Within r²SCAN, AcCoC2 (space group Amm2) is found to have a calculated E_g^SOC of 0.00 eV.

TaW8Mo3 (space group C2/m) was studied in r²SCAN, where its calculated E_g^SOC equals 0.00 eV.

Within r²SCAN, Zr4AuZn3 (space group Pmm2) is found to have a calculated E_g^SOC of 0.00 eV.

Within r²SCAN, Hf6NiSi2 (space group P-62m) is found to have a calculated E_g^SOC of 0.00 eV.

Within r²SCAN, the Hf-Ti-Sn compound Hf3Ti4Sn2 (space group C2/m) is found to have a calculated E_g^SOC of 0.00 eV.

Within r²SCAN, W3MnB3 (tungsten manganese boride) (space group Cmcm) is found to have a calculated E_g^SOC of 0.00 eV.

Within HSE06, AgSn2SeS3 (space group R-3m) is found to have a calculated E_g^SOC of 0.00 eV.

Within HSE06, CsLiTe2 (cesium lithium telluride) (space group I-42d) is found to have a calculated E_g^SOC of 0.00 eV.